formula; symmetry; system; theory; remark; result; lab value
Cs2SiCl4Br2; I4/mmm, #139; -; LDA; -; Debye temperature from elastic constants 170.6 K; -
Al2B3P4Sb; R3m, #160; -; PBEsol; without LO-TO splitting; highest-frequency Γ mode without LO–TO splitting 754 cm^-1; -
LaAuTe; P4/nmm, #129; -; PET-OMat-S (machine-learned potential); -; lowest zone-center optical phonon frequency (negative if imaginary) 30.12 cm^-1; -
MgYRh4; F-43m, #216; -; r2SCAN+rVV10; -; formation energy -0.55 eV per atom; -
KFePb2O6; R3; -; PBEsol; not the ground state; calculated energy band gap 0.00 eV; -
ordered BaSi0.5Ge0.5O3; Fm-3m, #225; -; DD-r2SCANH; -; calculated Eg (direct) 2.569 eV; -
Nb5Pd; Cmmm, #65; -2% (010) biaxial strain; optPBE-vdW; -; "near-Fermi-level density of states (DOS, window half-width ≈ 0.2 eV) 0.927 states/eV per atom; energy relative to the unstrained structure 12.07 meV atom⁻¹; mean in-plane normal stress in the tension-positive convention -5.080 GPa"; -
Y3NiLi2Al3; P-62m, #189; -; HSEsol; -; calculated energy band gap 0.00 eV; -
Al4PAs3; P-4m2; +1% biaxial strain in the (001) plane; PBEsol+D3(BJ); -; atomic volume 21.9 Å^3/atom; -
Ga2CS; I-42d; -; PET-OMat-S+D3(BJ) (machine-learned potential); -; B0 106 GPa; -
Si3C; R3m, #160; -; r2SCAN; doubtful: the k-mesh, or the interpolation on it, may be too coarse; "near-Fermi-level density of states (DOS, window half-width ≈ 0.2 eV) 0.157 states/eV per atom; Fermi velocity averaged over the Fermi surface 6.329 10⁵ m/s; Drude plasma energy ħω_p averaged over directions 3.457 eV; free-carrier plasma energy in the ab plane 3.722 eV; intraband plasma energy for polarisation parallel to the c axis 2.854 eV; direction-averaged ρλ 27.90 10⁻¹⁶ Ω m²"; -
GaAl3AsSb3; Amm2; at 1 GPa; r2SCAN; -; atomic volume 27.3 Å^3/atom; -
cubic sodium tetraselenophosphate; I-43m, #217; -; PBEsol; -; atomic volume 23.6 Å^3/atom; -
ordered Sr2Zn0.5Cd0.5Bi2; Cm, #8; +2.4% (001) biaxial strain; r2SCAN+rVV10; -; "energy relative to the unstrained structure 7.281 meV atom⁻¹; mean in-plane normal stress in the tension-positive convention 1.444 GPa"; -
KIrTe2; P-3m1, #164; -; optB88-vdW; -; Debye temperature from elastic constants 217.6 K; -
zinc-blende CdTe; F-43m; at 3 GPa; PBEsol; -; calculated Eg (direct) 0.831 eV; CdTe (F-43m) at ambient pressure: band gap 1.5 eV (bulk)